DFT results

compound; space group; system; functional; remark; specific surface energy [J m⁻²]
SrFe₂P₂ (101) surface; I4/mmm, tetragonal; slab thickness = 7.1 Å; MACE-MPA-0 (machine-learned potential); -; 1.47
barite-type barium chromate (100) surface; -; slab thickness = 9.0 Å; CHGNet 0.3.0 (machine-learned potential); -; 0.30
YVO₃ (100) surface; Pnma, orthorhombic; slab thickness = 5.6 Å; GGA-PBEsol; -; 1.47
Hf₄NiAl (101) surface; P4/mcc, tetragonal; slab thickness = 6.1 Å; GGA-PBEsol; -; 2.01
GaAl₃N₂P₂ (010) surface; Cm, monoclinic; slab thickness = 8.6 Å; MS-PBEl; doubtful: it includes the strain energy of another functional's geometry; 0.24
Mg4Au3Ga; P4/mmm; (110) surface, 6.9 Å film; r2SCAN+SOC; doubtful: it includes the strain energy of another functional's geometry; 0.84
Sc₃BC₃ (110) surface; P4/mmm, tetragonal; slab thickness = 7.0 Å; r²SCAN; -; 1.26
Y6As5Bi; C2/m; (010) surface, 18.6 Å film; BEEF-vdW; doubtful: it includes the strain energy of another functional's geometry; 1.42
CaMgLa₂ (110) surface; P4mm, tetragonal; slab thickness = 13.0 Å; GGA-PBEsol; -; 0.74
Zr₂Zn₃ (100) surface; Fdd2, orthorhombic; slab thickness = 6.9 Å; optPBE-vdW; doubtful: it includes the strain energy of another functional's geometry; 1.63
BaCu2Se2; Pnma; (001) surface, 10.6 Å film; HSE; -; 0.57
CaMgIn (100) surface; P4/nmm, tetragonal; slab thickness = 4.4 Å; HISS; doubtful: it includes the strain energy of another functional's geometry; 0.74
Sn₂SiGe₂ (010) surface; C2/m, monoclinic; slab thickness = 7.6 Å; r²SCAN; -; 0.52
Ag5Al2; I4/mmm; (110) surface, 10.8 Å film; r2SCAN+D3(BJ)-ATM; -; 1.22
NbWMo₄ (010) surface; Cmm2, orthorhombic; slab thickness = 11.2 Å; PET-OMat-S (machine-learned potential); -; 2.76
hollandite-type manganese dioxide (110) surface; -; slab thickness = 20.6 Å; r²SCAN; not the ground state; 0.92